Simulation summary

## C10H18MnN2O8 [P21/c, no. 14]
r2SCAN+rVV10 results
average self-force constant of N: 779 N/m
average self-force constant of H: 231 N/m
average self-force constant of Mn: 144 N/m
average self-force constant of C: 836 N/m
average self-force constant of O: 441 N/m

## MnUO4 [Imma, no. 74]
r2SCAN+U results
average self-force constant of Mn: 124 N/m
average self-force constant of U: 610 N/m
average self-force constant of O: 159 N/m